Computed values

We ran DFT-PBEsol on substitutional tantalum on the cobalt site (Ta_{Co}) in B20 cobalt monosilicide in No. 198 (remark: not checked against measurements) and found that its formation energy relative to the unstrained crystal at -1.5% hydrostatic volume strain is 302 meV, its formation energy relative to the unstrained crystal at +1.5% hydrostatic volume strain is -291 meV, its E_f(ε) − E_f(0) for biaxial strain ε = -2% in the (001) plane is 490 meV, its E_f(ε) − E_f(0) for biaxial strain ε = +2% in the (001) plane is -468 meV, its formation energy relative to the unstrained crystal at -1% strain under [100] uniaxial stress is 86 meV and its formation energy relative to the unstrained crystal at +1% strain under [100] uniaxial stress is -86 meV.
When B on Si's site next to In on Si's site in diamond cubic Si in Fd-3m (in its lowest form at each charge) is calculated with hybrid DFT (HSE06) (remark: the spin is unsure), the change in defect formation energy at -1.5% volumetric strain under hydrostatic deformation, charge state 0 is -31 meV, the change in defect formation energy at +1.5% volumetric strain under hydrostatic deformation, charge state 0 is 23 meV, the ΔE_f at -2% biaxial strain in the (001) plane, lowest-energy defect orientation, q = 0 is -133 meV, the ΔE_f at +2% biaxial strain in the (001) plane, lowest-energy defect orientation, q = 0 is -14 meV, the strain-induced shift in formation energy for the lowest-energy defect orientation, uniaxial stress along [110], -1% strain, q = 0 is -61 meV and the strain-induced shift in formation energy for the lowest-energy defect orientation, uniaxial stress along [110], +1% strain, q = 0 is -21 meV.
When substitutional magnesium on the gallium site neighboring a missing nitrogen atom (Mg_{Ga}–v_{N}) in hexagonal gallium mononitride (ground-state configuration in each charge state) is calculated with hybrid DFT (HSE06) (remark: not checked against measurements), the change in defect formation energy at -1.5% volumetric strain under hydrostatic deformation, charge state 0 is 4 meV, the change in defect formation energy at +1.5% volumetric strain under hydrostatic deformation, charge state 0 is -17 meV, the E_form(ε_biax = -2%) − E_form(ε_biax = 0), (001) plane, q = 0 is -55 meV, the E_form(ε_biax = +2%) − E_form(ε_biax = 0), (001) plane, q = 0 is -78 meV, the strain-induced shift in formation energy for the lowest-energy defect orientation, uniaxial stress along [100], -1% strain, q = 0 is -3 meV and the strain-induced shift in formation energy for the lowest-energy defect orientation, uniaxial stress along [100], +1% strain, q = 0 is -9 meV.
When antisite carbon on the silicon sublattice neighboring substitutional oxygen on the carbon site (C_{Si}–O_{C}) in 4H-carborundum in No. 186 (ground-state configuration in each charge state) is calculated with hybrid DFT (HSE06) (remark: not checked against measurements), the ΔE_f (q = +1, E_F = E_VBM) at a hydrostatic volume change ΔV/V_0 = -1.5% is -178 meV, the ΔE_f (q = +1, E_F = E_VBM) at a hydrostatic volume change ΔV/V_0 = +1.5% is 170 meV, the change in defect formation energy at -2% biaxial strain in the (001) plane for charge state +1, with the Fermi level at the VBM is -226 meV, the change in defect formation energy at +2% biaxial strain in the (001) plane for charge state +1, with the Fermi level at the VBM is 305 meV, the change in defect formation energy at -1% strain under uniaxial stress along [100] for charge state +1, most favorable orientation, Fermi level at the VBM is -110 meV and the change in defect formation energy at +1% strain under uniaxial stress along [100] for charge state +1, most favorable orientation, Fermi level at the VBM is 20 meV.
When rhodium at an interstitial site (Rh_{i}) in beta-trisilicon tetranitride in No. 176 (ground-state configuration in each charge state) is calculated with hybrid DFT (HSE06) (remark: not checked against measurements), the ΔE_f (q = -1, E_F = E_VBM) at a hydrostatic volume change ΔV/V_0 = -1.5% is 60 meV, the ΔE_f (q = -1, E_F = E_VBM) at a hydrostatic volume change ΔV/V_0 = +1.5% is -60 meV, the change in defect formation energy at -2% biaxial strain in the (001) plane for charge state -1, with the Fermi level at the VBM is -111 meV, the change in defect formation energy at +2% biaxial strain in the (001) plane for charge state -1, with the Fermi level at the VBM is 88 meV, the change in defect formation energy at -1% strain under uniaxial stress along [100] for charge state -1, most favorable orientation, Fermi level at the VBM is -38 meV and the change in defect formation energy at +1% strain under uniaxial stress along [100] for charge state -1, most favorable orientation, Fermi level at the VBM is -6 meV.
We ran hybrid DFT (HSE06) on Cu on Sn's site in rutile SnO2 in P42/mnm (in its lowest form at each charge) (remark: the spin is unsure; the supercell may bias an open shell's anisotropy; not checked against measurements) and found that its change in defect formation energy at -1.5% volumetric strain under hydrostatic deformation, charge state 0 is -83 meV, its change in defect formation energy at +1.5% volumetric strain under hydrostatic deformation, charge state 0 is 73 meV, its E_form(ε_biax = -2%) − E_form(ε_biax = 0), (001) plane, q = 0 is -149 meV, its E_form(ε_biax = +2%) − E_form(ε_biax = 0), (001) plane, q = 0 is 100 meV, its ΔE_f (q = 0) at -1% strain under uniaxial stress along [100] is -14 meV and its ΔE_f (q = 0) at +1% strain under uniaxial stress along [100] is 12 meV.
When substitutional carbon on the nitrogen site neighboring a missing boron atom (C_{N}–v_{B}) in boron nitride (BN) in No. 216 (ground-state configuration in each charge state) is calculated with hybrid DFT (HSE06) (remark: not checked against measurements), the ΔE_f (q = -2, E_F = E_VBM) at a hydrostatic volume change ΔV/V_0 = -1.5% is 118 meV, the ΔE_f (q = -2, E_F = E_VBM) at a hydrostatic volume change ΔV/V_0 = +1.5% is -130 meV, the change in defect formation energy at -2% biaxial strain in the (001) plane, most favorable orientation, charge state -2, Fermi level at the VBM is -40 meV, the change in defect formation energy at +2% biaxial strain in the (001) plane, most favorable orientation, charge state -2, Fermi level at the VBM is -693 meV, the change in defect formation energy at -1% strain under uniaxial stress along [110] for charge state -2, most favorable orientation, Fermi level at the VBM is -126 meV and the change in defect formation energy at +1% strain under uniaxial stress along [110] for charge state -2, most favorable orientation, Fermi level at the VBM is -231 meV.
When a native oxygen interstitial neighboring a native oxygen interstitial (O_{i}–O_{i}) in α-quartz silicon(IV) oxide in No. 154 (ground-state configuration in each charge state) is calculated with hybrid DFT (HSE06) (remark: not checked against measurements), the ΔE_f (q = -2, E_F = E_VBM) at a hydrostatic volume change ΔV/V_0 = -1.5% is 115 meV, the ΔE_f (q = -2, E_F = E_VBM) at a hydrostatic volume change ΔV/V_0 = +1.5% is -115 meV, the change in defect formation energy at -2% biaxial strain in the (001) plane for charge state -2, with the Fermi level at the VBM is 320 meV, the change in defect formation energy at +2% biaxial strain in the (001) plane for charge state -2, with the Fermi level at the VBM is -334 meV, the change in defect formation energy at -1% strain under uniaxial stress along [100] for charge state -2, most favorable orientation, Fermi level at the VBM is 47 meV and the change in defect formation energy at +1% strain under uniaxial stress along [100] for charge state -2, most favorable orientation, Fermi level at the VBM is -132 meV.
We ran DFT-PBEsol on substitutional lithium on the nickel site (Li_{Ni}) in fluorite-type nickel disilicide (remark: not checked against measurements) and found that its formation energy relative to the unstrained crystal at -1.5% hydrostatic volume strain is 58 meV, its formation energy relative to the unstrained crystal at +1.5% hydrostatic volume strain is -65 meV, its E_f(ε) − E_f(0) for biaxial strain ε = -2% in the (001) plane is -68 meV, its E_f(ε) − E_f(0) for biaxial strain ε = +2% in the (001) plane is -72 meV, its formation energy relative to the unstrained crystal at -1% strain under [100] uniaxial stress is -1 meV and its formation energy relative to the unstrained crystal at +1% strain under [100] uniaxial stress is -20 meV.
When an indium substitutional (In_{Rh}) in metallic rhodium (Rh) in No. 225 is calculated with DFT-PBEsol (remark: this method missed its lab check), the formation energy relative to the unstrained crystal at -1.5% hydrostatic volume strain is 147 meV, the formation energy relative to the unstrained crystal at +1.5% hydrostatic volume strain is -144 meV, the E_f(ε) − E_f(0) for biaxial strain ε = -2% in the (111) plane is 283 meV, the E_f(ε) − E_f(0) for biaxial strain ε = +2% in the (111) plane is -290 meV, the formation energy relative to the unstrained crystal at -1% strain under [100] uniaxial stress is 36 meV and the formation energy relative to the unstrained crystal at +1% strain under [100] uniaxial stress is -39 meV.
We ran hybrid DFT (HSE06) on Cu on C's site in C in Fd-3m (in its lowest form at each charge) and found that its change in defect formation energy at -1.5% volumetric strain under hydrostatic deformation, charge state 0 is 395 meV, its change in defect formation energy at +1.5% volumetric strain under hydrostatic deformation, charge state 0 is -386 meV, its ΔE_f at -2% biaxial strain in the (001) plane, lowest-energy defect orientation, q = 0 is 914 meV, its ΔE_f at +2% biaxial strain in the (001) plane, lowest-energy defect orientation, q = 0 is -916 meV, its strain-induced shift in formation energy for the lowest-energy defect orientation, uniaxial stress along [110], -1% strain, q = 0 is 225 meV and its strain-induced shift in formation energy for the lowest-energy defect orientation, uniaxial stress along [110], +1% strain, q = 0 is -228 meV.
When Pd on Mg's site in MgO in Fm-3m (in its lowest form at each charge) is calculated with hybrid DFT (HSE06) (remark: the supercell may bias an open shell's anisotropy; not checked against measurements), the ΔE_f (q = +1, E_F = E_VBM) at a hydrostatic volume change ΔV/V_0 = -1.5% is 55 meV, the ΔE_f (q = +1, E_F = E_VBM) at a hydrostatic volume change ΔV/V_0 = +1.5% is -52 meV, the change in defect formation energy at -2% biaxial strain in the (001) plane, most favorable orientation, charge state +1, Fermi level at the VBM is 37 meV, the change in defect formation energy at +2% biaxial strain in the (001) plane, most favorable orientation, charge state +1, Fermi level at the VBM is -120 meV, the change in defect formation energy at -1% strain under uniaxial stress along [110] for charge state +1, most favorable orientation, Fermi level at the VBM is 26 meV and the change in defect formation energy at +1% strain under uniaxial stress along [110] for charge state +1, most favorable orientation, Fermi level at the VBM is 7 meV.
We ran DFT-PBEsol on substitutional boron on the silicon site (B_{Si}) in CaF2-type cobalt disilicide (remark: not checked against measurements) and found that its formation energy relative to the unstrained crystal at -1.5% hydrostatic volume strain is -106 meV, its formation energy relative to the unstrained crystal at +1.5% hydrostatic volume strain is 98 meV, its E_f(ε) − E_f(0) for biaxial strain ε = -2% in the (001) plane is -111 meV, its E_f(ε) − E_f(0) for biaxial strain ε = +2% in the (001) plane is 102 meV, its formation energy relative to the unstrained crystal at -1% strain under [100] uniaxial stress is -16 meV and its formation energy relative to the unstrained crystal at +1% strain under [100] uniaxial stress is 16 meV.
When substitutional nickel on the gallium site (Ni_{Ga}) in beta-gallia (ground-state configuration in each charge state) is calculated with hybrid DFT (HSE06) (remark: the supercell may bias an open shell's anisotropy; not checked against measurements), the change in defect formation energy at -1.5% volumetric strain under hydrostatic deformation, charge state 0 is -44 meV, the change in defect formation energy at +1.5% volumetric strain under hydrostatic deformation, charge state 0 is 41 meV, the E_form(ε_biax = -2%) − E_form(ε_biax = 0), (001) plane, q = 0 is -100 meV, the E_form(ε_biax = +2%) − E_form(ε_biax = 0), (001) plane, q = 0 is 83 meV, the ΔE_f (q = 0) at -1% strain under uniaxial stress along [100] is -36 meV and the ΔE_f (q = 0) at +1% strain under uniaxial stress along [100] is 31 meV.
When hydrogen at an interstitial site neighboring hydrogen at an interstitial site (H_{i}–H_{i}) in wurtzite aluminium nitride (ground-state configuration in each charge state) is calculated with hybrid DFT (HSE06) (remark: the pair may not be bound; not checked against measurements), the ΔE_f (q = +2, E_F = E_VBM) at a hydrostatic volume change ΔV/V_0 = -1.5% is 180 meV, the ΔE_f (q = +2, E_F = E_VBM) at a hydrostatic volume change ΔV/V_0 = +1.5% is -180 meV, the change in defect formation energy at -2% biaxial strain in the (001) plane for charge state +2, with the Fermi level at the VBM is 19 meV, the change in defect formation energy at +2% biaxial strain in the (001) plane for charge state +2, with the Fermi level at the VBM is 22 meV, the change in defect formation energy at -1% strain under uniaxial stress along [100] for charge state +2, most favorable orientation, Fermi level at the VBM is -18 meV and the change in defect formation energy at +1% strain under uniaxial stress along [100] for charge state +2, most favorable orientation, Fermi level at the VBM is -12 meV.
When substitutional fluorine on the oxygen site neighboring a missing oxygen atom (F_{O}–v_{O}) in monoclinic hafnium dioxide (ground-state configuration in each charge state) is calculated with hybrid DFT (HSE06) (remark: the pair may not be bound; not checked against measurements), the ΔE_f (q = +3, E_F = E_VBM) at a hydrostatic volume change ΔV/V_0 = -1.5% is 10 meV, the ΔE_f (q = +3, E_F = E_VBM) at a hydrostatic volume change ΔV/V_0 = +1.5% is -59 meV, the change in defect formation energy at -2% biaxial strain in the (001) plane for charge state +3, with the Fermi level at the VBM is -215 meV, the change in defect formation energy at +2% biaxial strain in the (001) plane for charge state +3, with the Fermi level at the VBM is -48 meV, the formation energy relative to the unstrained crystal at -1% strain under [100] uniaxial stress, charge +3, Fermi energy at the valence band edge is -82 meV and the formation energy relative to the unstrained crystal at +1% strain under [100] uniaxial stress, charge +3, Fermi energy at the valence band edge is 69 meV.
We ran hybrid DFT (HSE06) on a missing aluminum atom neighboring hydrogen at an interstitial site (v_{Al}–H_{i}) in theta-aluminium oxide (ground-state configuration in each charge state) (remark: not checked against measurements) and found that its ΔE_f (q = -2, E_F = E_VBM) at a hydrostatic volume change ΔV/V_0 = -1.5% is -40 meV, its ΔE_f (q = -2, E_F = E_VBM) at a hydrostatic volume change ΔV/V_0 = +1.5% is 24 meV, its change in defect formation energy at -2% biaxial strain in the (001) plane for charge state -2, with the Fermi level at the VBM is -479 meV, its change in defect formation energy at +2% biaxial strain in the (001) plane for charge state -2, with the Fermi level at the VBM is 369 meV, its formation energy relative to the unstrained crystal at -1% strain under [100] uniaxial stress, charge -2, Fermi energy at the valence band edge is 36 meV and its formation energy relative to the unstrained crystal at +1% strain under [100] uniaxial stress, charge -2, Fermi energy at the valence band edge is -39 meV.
We ran DFT-PBEsol on Co on Ti's site in rock-salt TiN in Fm-3m (remark: not checked against measurements) and found that its formation energy relative to the unstrained crystal at -1.5% hydrostatic volume strain is -30 meV, its formation energy relative to the unstrained crystal at +1.5% hydrostatic volume strain is 27 meV, its E_f(ε) − E_f(0) for biaxial strain ε = -2% in the (001) plane is -84 meV, its E_f(ε) − E_f(0) for biaxial strain ε = +2% in the (001) plane is 40 meV, its formation energy relative to the unstrained crystal at -1% strain under [100] uniaxial stress is -15 meV and its formation energy relative to the unstrained crystal at +1% strain under [100] uniaxial stress is 10 meV.
When substitutional fluorine on the oxygen site neighboring a missing oxygen atom (F_{O}–v_{O}) in monoclinic zirconium oxide in No. 14 (ground-state configuration in each charge state) is calculated with hybrid DFT (HSE06) (remark: not checked against measurements), the ΔE_f (q = +1, E_F = E_VBM) at a hydrostatic volume change ΔV/V_0 = -1.5% is -16 meV, the ΔE_f (q = +1, E_F = E_VBM) at a hydrostatic volume change ΔV/V_0 = +1.5% is -11 meV, the change in defect formation energy at -2% biaxial strain in the (001) plane for charge state +1, with the Fermi level at the VBM is -127 meV, the change in defect formation energy at +2% biaxial strain in the (001) plane for charge state +1, with the Fermi level at the VBM is -24 meV, the formation energy relative to the unstrained crystal at -1% strain under [100] uniaxial stress, charge +1, Fermi energy at the valence band edge is -27 meV and the formation energy relative to the unstrained crystal at +1% strain under [100] uniaxial stress, charge +1, Fermi energy at the valence band edge is 18 meV.
We ran hybrid DFT (HSE06) on Y on La's site in hexagonal La2O3 in P-3m1 (in its lowest form at each charge) (remark: the supercell may bias an open shell's anisotropy; not checked against measurements) and found that its ΔE_f (q = +1, E_F = E_VBM) at a hydrostatic volume change ΔV/V_0 = -1.5% is -33 meV, its ΔE_f (q = +1, E_F = E_VBM) at a hydrostatic volume change ΔV/V_0 = +1.5% is 22 meV, its change in defect formation energy at +2% biaxial strain in the (001) plane for charge state +1, with the Fermi level at the VBM is 79 meV, its change in defect formation energy at -1% strain under uniaxial stress along [100] for charge state +1, most favorable orientation, Fermi level at the VBM is 27 meV and its change in defect formation energy at +1% strain under uniaxial stress along [100] for charge state +1, most favorable orientation, Fermi level at the VBM is 12 meV.
We ran hybrid DFT (HSE06) on an oxygen divacancy (v_{O}–v_{O}) in cubic scandium(III) oxide (ground-state configuration in each charge state) (remark: the supercell may bias an open shell's anisotropy; not checked against measurements) and found that its ΔE_f (q = -1, E_F = E_VBM) at a hydrostatic volume change ΔV/V_0 = -1.5% is 19 meV, its ΔE_f (q = -1, E_F = E_VBM) at a hydrostatic volume change ΔV/V_0 = +1.5% is -32 meV, its change in defect formation energy at -2% biaxial strain in the (001) plane, most favorable orientation, charge state -1, Fermi level at the VBM is -106 meV, its change in defect formation energy at +2% biaxial strain in the (001) plane, most favorable orientation, charge state -1, Fermi level at the VBM is -194 meV, its change in defect formation energy at -1% strain under uniaxial stress along [110] for charge state -1, most favorable orientation, Fermi level at the VBM is -33 meV and its change in defect formation energy at +1% strain under uniaxial stress along [110] for charge state -1, most favorable orientation, Fermi level at the VBM is -56 meV.
We ran hybrid DFT (HSE06) on Ag on Si's site in zinc-blende SiGe in F-43m (an ordered alloy, in its lowest form at each charge) (remark: the spin is unsure; not checked against measurements) and found that its ΔE_f (q = -1, E_F = E_VBM) at a hydrostatic volume change ΔV/V_0 = -1.5% is 58 meV, its ΔE_f (q = -1, E_F = E_VBM) at a hydrostatic volume change ΔV/V_0 = +1.5% is -60 meV, its change in defect formation energy at -2% biaxial strain in the (001) plane, most favorable orientation, charge state -1, Fermi level at the VBM is -182 meV, its change in defect formation energy at +2% biaxial strain in the (001) plane, most favorable orientation, charge state -1, Fermi level at the VBM is -364 meV, its change in defect formation energy at -1% strain under uniaxial stress along [110] for charge state -1, most favorable orientation, Fermi level at the VBM is -77 meV and its change in defect formation energy at +1% strain under uniaxial stress along [110] for charge state -1, most favorable orientation, Fermi level at the VBM is -128 meV.
We ran DFT-PBEsol on substitutional nitrogen on the carbon site (N_{C}) in B1 titanium(IV) carbide (remark: not checked against measurements) and found that its formation energy relative to the unstrained crystal at -1.5% hydrostatic volume strain is -32 meV, its formation energy relative to the unstrained crystal at +1.5% hydrostatic volume strain is 32 meV, its E_f(ε) − E_f(0) for biaxial strain ε = -2% in the (001) plane is -70 meV, its E_f(ε) − E_f(0) for biaxial strain ε = +2% in the (001) plane is 61 meV, its formation energy relative to the unstrained crystal at -1% strain under [100] uniaxial stress is -14 meV and its formation energy relative to the unstrained crystal at +1% strain under [100] uniaxial stress is 13 meV.
We ran hybrid DFT (HSE06) on W on In's site next to Zn on Ga's site in InGaZnO4 in P2/m (with its cations ordered, in its lowest form at each charge) (remark: the supercell may bias an open shell's anisotropy; not checked against measurements) and found that its ΔE_f (q = +1, E_F = E_VBM) at a hydrostatic volume change ΔV/V_0 = -1.5% is 66 meV, its ΔE_f (q = +1, E_F = E_VBM) at a hydrostatic volume change ΔV/V_0 = +1.5% is -76 meV, its change in defect formation energy at -2% biaxial strain in the (001) plane for charge state +1, with the Fermi level at the VBM is -168 meV, its change in defect formation energy at +2% biaxial strain in the (001) plane for charge state +1, with the Fermi level at the VBM is 176 meV, its formation energy relative to the unstrained crystal at -1% strain under [100] uniaxial stress, charge +1, Fermi energy at the valence band edge is -10 meV and its formation energy relative to the unstrained crystal at +1% strain under [100] uniaxial stress, charge +1, Fermi energy at the valence band edge is 6 meV.
We ran DFT-PBEsol on a ruthenium substitutional (Ru_{Ir}) in fcc iridium (remark: this method missed its lab check) and found that its formation energy relative to the unstrained crystal at -1.5% hydrostatic volume strain is -29 meV, its formation energy relative to the unstrained crystal at +1.5% hydrostatic volume strain is 26 meV, its E_f(ε) − E_f(0) for biaxial strain ε = -2% in the (111) plane is -62 meV, its E_f(ε) − E_f(0) for biaxial strain ε = +2% in the (111) plane is 48 meV, its formation energy relative to the unstrained crystal at -1% strain under [100] uniaxial stress is -8 meV and its formation energy relative to the unstrained crystal at +1% strain under [100] uniaxial stress is 8 meV.
We ran hybrid DFT (HSE06) on Mn on Y's site in cubic Y2O3 in Ia-3 (in its lowest form at each charge) (remark: the supercell may bias an open shell's anisotropy; not checked against measurements) and found that its ΔE_f (q = -1, E_F = E_VBM) at a hydrostatic volume change ΔV/V_0 = -1.5% is -39 meV, its ΔE_f (q = -1, E_F = E_VBM) at a hydrostatic volume change ΔV/V_0 = +1.5% is 33 meV, its change in defect formation energy at -2% biaxial strain in the (001) plane, most favorable orientation, charge state -1, Fermi level at the VBM is -103 meV, its change in defect formation energy at +2% biaxial strain in the (001) plane, most favorable orientation, charge state -1, Fermi level at the VBM is -31 meV, its change in defect formation energy at -1% strain under uniaxial stress along [110] for charge state -1, most favorable orientation, Fermi level at the VBM is -31 meV and its change in defect formation energy at +1% strain under uniaxial stress along [110] for charge state -1, most favorable orientation, Fermi level at the VBM is -13 meV.
We ran DFT-PBEsol on a lithium substitutional (Li_{Ta}) in elemental tantalum (Ta) in No. 229 (remark: this method missed its lab check) and found that its formation energy relative to the unstrained crystal at -1.5% hydrostatic volume strain is -64 meV, its formation energy relative to the unstrained crystal at +1.5% hydrostatic volume strain is 50 meV, its E_f(ε) − E_f(0) for biaxial strain ε = -2% in the (110) plane is -128 meV, its E_f(ε) − E_f(0) for biaxial strain ε = +2% in the (110) plane is 21 meV, its formation energy relative to the unstrained crystal at -1% strain under [100] uniaxial stress is -15 meV and its formation energy relative to the unstrained crystal at +1% strain under [100] uniaxial stress is 5 meV.
When substitutional rhodium on the aluminum site (Rh_{Al}) in beta-nickel monoaluminide is calculated with DFT-PBEsol (remark: not checked against measurements), the formation energy relative to the unstrained crystal at -1.5% hydrostatic volume strain is 19 meV, the formation energy relative to the unstrained crystal at +1.5% hydrostatic volume strain is -17 meV, the E_f(ε) − E_f(0) for biaxial strain ε = -2% in the (001) plane is -51 meV, the E_f(ε) − E_f(0) for biaxial strain ε = +2% in the (001) plane is -76 meV, the formation energy relative to the unstrained crystal at -1% strain under [100] uniaxial stress is -3 meV and the formation energy relative to the unstrained crystal at +1% strain under [100] uniaxial stress is -9 meV.
When substitutional antimony on the hafnium site (Sb_{Hf}) in hafnon (hafnium(IV) silicate) (ground-state configuration in each charge state) is calculated with hybrid DFT (HSE06) (remark: not checked against measurements), the ΔE_f (q = -1, E_F = E_VBM) at a hydrostatic volume change ΔV/V_0 = -1.5% is 247 meV, the ΔE_f (q = -1, E_F = E_VBM) at a hydrostatic volume change ΔV/V_0 = +1.5% is -246 meV, the change in defect formation energy at -2% biaxial strain in the (001) plane for charge state -1, with the Fermi level at the VBM is 444 meV, the change in defect formation energy at +2% biaxial strain in the (001) plane for charge state -1, with the Fermi level at the VBM is -421 meV, the formation energy relative to the unstrained crystal at -1% strain under [100] uniaxial stress, charge -1, Fermi energy at the valence band edge is 102 meV and the formation energy relative to the unstrained crystal at +1% strain under [100] uniaxial stress, charge -1, Fermi energy at the valence band edge is -103 meV.
When substitutional yttrium on the zirconium site (Y_{Zr}) in ordered Hf0.5Zr0.5O2 in No. 7 (atomically ordered alloy, global-minimum geometry for each charge state q) is calculated with hybrid DFT (HSE06) (remark: not checked against measurements), the ΔE_f (q = -1, E_F = E_VBM) at a hydrostatic volume change ΔV/V_0 = -1.5% is 138 meV, the ΔE_f (q = -1, E_F = E_VBM) at a hydrostatic volume change ΔV/V_0 = +1.5% is -128 meV, the change in defect formation energy at -2% biaxial strain in the (001) plane for charge state -1, with the Fermi level at the VBM is 228 meV, the change in defect formation energy at +2% biaxial strain in the (001) plane for charge state -1, with the Fermi level at the VBM is -192 meV, the formation energy relative to the unstrained crystal at -1% strain under [100] uniaxial stress, charge -1, Fermi energy at the valence band edge is 7 meV and the formation energy relative to the unstrained crystal at +1% strain under [100] uniaxial stress, charge -1, Fermi energy at the valence band edge is -5 meV.
When hydrogen at an interstitial site neighboring hydrogen at an interstitial site (H_{i}–H_{i}) in zincblende gallium(III) antimonide (ground-state configuration in each charge state) is calculated with hybrid DFT (HSE06) (remark: not checked against measurements), the change in defect formation energy at -1.5% volumetric strain under hydrostatic deformation, charge state 0 is 34 meV, the change in defect formation energy at +1.5% volumetric strain under hydrostatic deformation, charge state 0 is -33 meV, the ΔE_f at -2% biaxial strain in the (001) plane, lowest-energy defect orientation, q = 0 is 54 meV, the ΔE_f at +2% biaxial strain in the (001) plane, lowest-energy defect orientation, q = 0 is -49 meV, the strain-induced shift in formation energy for the lowest-energy defect orientation, uniaxial stress along [110], -1% strain, q = 0 is 13 meV and the strain-induced shift in formation energy for the lowest-energy defect orientation, uniaxial stress along [110], +1% strain, q = 0 is -12 meV.
We ran RPBE on a zinc substitutional (Zn_{Co}) in cobalt metal (Co) in No. 225 (remark: this method missed its lab check) and found that its formation energy relative to the unstrained crystal at -1.5% hydrostatic volume strain is 43 meV, its formation energy relative to the unstrained crystal at +1.5% hydrostatic volume strain is -43 meV, its E_f(ε) − E_f(0) for biaxial strain ε = -2% in the (111) plane is 82 meV, its E_f(ε) − E_f(0) for biaxial strain ε = +2% in the (111) plane is -84 meV, its formation energy relative to the unstrained crystal at -1% strain under [100] uniaxial stress is 7 meV and its formation energy relative to the unstrained crystal at +1% strain under [100] uniaxial stress is -9 meV.